Simulation summary

* clean (111) facet of Cu, reaction [C4H9S]* + AlCl3 → Cl* + [C4H9S]AlCl2* at a full inhibitor layer of butanethiol (bound by BuSH → C4H9S* + ½ H2; 6.1 per nm²), less one molecule per cell,, 1.48 nm² cell: rev-vdW-DF2//r2SCAN+rVV10 (remark: not checked against measurements) ΔE, separated reactants → adsorbed products -0.81 eV, ΔE<sub>rxn</sub> (separated reactants → separated products) 0.95 eV
* clean (0001) facet of Ru, reaction Ru(dmpd)2 → C14H21Ru* + H* (by C-H scission; Ru(dmpd)2 = bis(2,4-dimethylpentadienyl)ruthenium) at a full inhibitor layer of bis(dimethylamino)dimethylsilane (bound by SiMe2(NMe2)2 → SiC6H17N2* + ½ H2; 1.9 per nm²), less one molecule per cell,, 1.57 nm² cell: rev-vdW-DF2//r2SCAN+rVV10 (remark: not checked against measurements; a spectator ligand has slipped on or left its metal; the inhibitors move aside, over an unknown barrier) ΔE, separated reactants → adsorbed products -0.76 eV
* Al(111) with 0.9 F per nm² on its terrace, etch step *AlF + *F → AlF2(g) (the Al is an adatom, and takes F from the terrace), 1.10 nm² cell: r2SCAN+rVV10 (remark: not checked against measurements; the initial surface has a lower form) surface reaction energy before product desorption -0.72 eV
* the reaction cyclo[CCCH2CH2CCHCH2CH]* → cyclo[CCCH2CH2CCCH2CH]* + H* on Rh(211): optB88-vdW//rev-vdW-DF2 (remark: not checked against measurements) energy change of the surface reaction, each species adsorbed on its own -0.57 eV
* the reaction NH2* + NH* → NH3* + N* on Mo/N-terminated β-Mo2N(001): rev-vdW-DF2 (remark: not checked against measurements; the program warned about an electronic state) energy change of the surface reaction, each species adsorbed on its own 0.19 eV
* cleavage of adsorbed SiO into coadsorbed O and Si on an Mo(110) surface with a preexisting Si coverage of 16.9 nm⁻², 1.12 nm² cell: RPBE//rev-vdW-DF2 (remark: not checked against measurements; the surface itself rearranges; the layer rearranges into a higher form than its reference, and a lower one may exist) energy change of the surface reaction, each species adsorbed on its own -0.25 eV
* reaction TiCpCl3* + SiI3* → TiCpCl2* + SiClI3* on Si-terminated C54-TiSi2(111): optB88-vdW//rev-vdW-DF2 (remark: this method puts whole depositions too far uphill) energy change of the surface reaction, each species adsorbed on its own 0.71 eV
* dissociation of Al(Me-amd)I* into AlI* and Me-amd* on Al/Ni-terminated NiAl(110), Me-amd: N,N'-dimethylacetamidinate: r2SCAN+rVV10//rev-vdW-DF2 (remark: this method puts whole depositions too far uphill) energy change of the surface reaction, each species adsorbed on its own 0.57 eV
* F atom transfer from adsorbed CH<sub>3</sub>F to the Si-terminated NbSi<sub>2</sub>(10-12) surface, leaving CH<sub>3</sub>*: r2SCAN+rVV10//rev-vdW-DF2 (remark: not checked against measurements) energy change of the surface reaction, each species adsorbed on its own -2.49 eV
* AlN(0001) slab in which three of every four top aluminum atoms carry NH<sub>2</sub> and the fourth carries NH<sub>3</sub>, reaction N-H* + Hf(MeCp)2Me(OMe) → N-Hf(MeCp)2(OMe)* + CH4 (Hf(MeCp)2Me(OMe) = methoxo(methyl)bis(methylcyclopentadienyl)hafnium), 1.00 nm² cell: optB88-vdW//r2SCAN+rVV10 (remark: not checked against measurements; the polar slab has an unscreened field) ΔE, separated reactants → adsorbed products -0.39 eV, ΔE<sub>rxn</sub> (separated reactants → separated products) -0.06 eV, annealed-surface reaction energy, separated reactants to separated products -0.18 eV, ΔE<sub>des</sub> (gaseous product) 0.33 eV
* otherwise clean Si(001)-(2×1) surface, reaction H* + H* → H2(g) (recombinative desorption) at the two atoms of one dimer (Ge-H and Ge-H), 2.36 nm² cell: rev-vdW-DF2//r2SCAN+rVV10 (remark: not checked against measurements; other bonds change too; the surface rearranged as it relaxed) reaction energy to the separated products 0.97 eV, ΔE<sub>rxn</sub> (adsorbed products, before desorption) 0.89 eV, desorption energy of the volatile product 0.08 eV
* clean (0001) facet of Co, reaction MoCl5 → MoCl4* + Cl* at a full inhibitor layer of aniline (bound by aniline → C6H6N* + ½ H2; 2.0 per nm²), less one molecule per cell,, 1.47 nm² cell: optB88-vdW//r2SCAN+rVV10 (remark: not checked against measurements; its electronic state is in doubt) ΔE, separated reactants → adsorbed products -4.53 eV
* SiBrCH3* → SiCH3* + Br* on the Si-terminated tetragonal WSi2(112) surface: optB88-vdW//rev-vdW-DF2 (remark: not checked against measurements) energy change of the surface reaction, each species adsorbed on its own -0.27 eV
* clean Si0.75Ge0.25(001)-2×1, strained to the lattice of Si (−1.0%), reaction P (adatom) + Si (top layer) → P (top layer) + Si (adatom) (an adatom's exchange into the top layer), 2.36 nm² cell: HSE06-D3(BJ)//r2SCAN+rVV10 (remark: not checked against measurements; its electronic state is in doubt; one random arrangement of the alloy) energy of the products relative to the reactants 0.36 eV, reaction energy to the product, at the best site found 0.24 eV
* CH<sub>3</sub>C(CH<sub>2</sub>)NC* → CH<sub>3</sub>C(CH)NC* + H* on Ni(111): r2SCAN+rVV10//rev-vdW-DF2 (remark: not checked against measurements) energy change of the surface reaction, each species adsorbed on its own -0.12 eV
* loss of one O atom from adsorbed CH<sub>3</sub>CCHC(CH<sub>3</sub>)O to the Al/Rh-terminated RhAl(110) surface, leaving CH<sub>3</sub>CCHCCH<sub>3</sub>* and O*: optB88-vdW//rev-vdW-DF2 (remark: not checked against measurements) energy change of the surface reaction, each species adsorbed on its own -0.43 eV